DFT results

We ran GFN1-xTB (tight binding) on GeSiC (space group P3m1) (at a pressure of 6 GPa) and found that its average volume per atom is 15 A^3/atom.
When In6BiSbTe4 (space group C2/m) is calculated with DFT-HSE06, the ΔH_f is -0.2 eV/atom.
We ran DFT (LDA) on InGaAsSb (space group P3m1) and found that its average volume per atom is 28 A^3/atom.
When NaHgSbS4 (space group I-4) is calculated with MACE-MPA-0 (machine-learned potential), the ΔH_f is -0.3 eV/atom.
We ran SevenNet-l3i5 (machine-learned potential) on AgCu2SbTe4 (space group I-42m) and found that its average volume per atom is 30 A^3/atom.
We ran r2SCAN+D3(BJ)-ATM on AlIn3N2PAs (space group P1) (uniaxial [001] strain of -3%) and found that its average volume per atom is 19 A^3/atom.
When Ta6CuSn (space group Pm-3) is calculated with DFT-PBEsol, the lowest optical phonon frequency at Γ (imaginary shown as negative) is 47.28 cm⁻¹.
We ran DFT-HSE06 on Ti5Cr (space group P-1) (remark: without LO-TO splitting) and found that its highest phonon wavenumber at q = 0 (without LO–TO splitting) is 290 cm⁻¹.
When rock-salt CaO (space group Fm-3m) (-0.8% uniaxial strain along [110]) is calculated with PET-OMat-S (machine-learned potential), the E(ε) − E(0) is 0.522 meV per atom and the σ_uniaxial (tensile > 0) is -1.450 GPa.
When B2PBi (space group R3m) is calculated with DFT-PBEsol, the average volume per atom is 16 A^3/atom.
We ran DFT-r2SCAN on Hf3ZrO8 (space group P-4m2) ((100)-plane biaxial strain: -2.25%, cell clamped out of plane) and found that its E(ε) − E(0) is 16.07 meV per atom and its average in-plane stress (tensile positive) is -10.94 GPa.
We ran HISS on SrIrFeB2 (space group I-4m2) (remark: doubtful) and found that its average volume per atom is 17 A^3/atom.
When SrAl2C2 (space group P-3m1) is calculated with DFT-PBEsol, the conduction-band effective mass is 0.34 m_e.
We ran BEEF-vdW on PtNi2Al3 (space group P4/mmm) and found that its N(E) within ~0.2 eV of E_F is 0.388 states/eV per atom.
We ran DD-RSH-CAM on MgHgS2 (space group P3m1) (+1.5% uniaxial strain along [1-100]) and found that its computed minimum direct band gap is 1.998 eV.
When Ca4Te3O (space group Pm-3m) is calculated with MS1, the hole effective mass (harmonic mean over directions) is 0.817 m_e.